Calculated properties

According to LDA (VWN), Ti3Au (space group P4/mmm, #123) has a DOS within ~0.2 eV of E_F of 1.045 states/eV per atom and a mean Fermi velocity ⟨v_F⟩ of 2.017 10⁵ m/s.